Simulation summary

Within r²SCAN, S occupying a Ni site at the coincidence-site-lattice Σ7 (321)[-111] symmetric tilt boundary in CsCl-type NiAl (X_Ni substitutional at the GB, distance to GB plane 1.2 Å, one X atom per 0.92 nm²) (remark: not checked against measurements) is found to have a bulk-to-segregation-site energy difference for the solute, substitutional in bulk NiAl as reference (negative = exothermic segregation) of -1.10 eV.